DFT results

crystal	symmetry	functional	remark	effective mass of electrons [m0]
La2InS4Cl	C2/m	WC	-	0.22
Au2MgSiTe4	I-4	HSE06 hybrid DFT	-	0.09
Ag2ZnSiSTe3	Cm	TM	-	0.27
MgBeSi2As4	I-4	DFT-LDA	-	0.42
Fr2CsCuF6	Fm-3m	DFT (PBEsol)	doubtful	1.60
Ba2AlO3Cl	P4/nmm	DFT (PBEsol)	-	0.54
AuAlS2	P63/mmc	WC	-	0.30
H4MgCdO4	P1	DFT (PBEsol)	-	0.36
Mg2YNbO6	R3	MVS	doubtful	2.19
Ba2SrO3	Cmcm	r2SCAN+D3(BJ)	doubtful	0.64
NaKSeS	P3m1	r2SCAN meta-GGA	-	0.29
Al2Ga2PAsSb2	Amm2	HSE06 hybrid DFT	-	0.15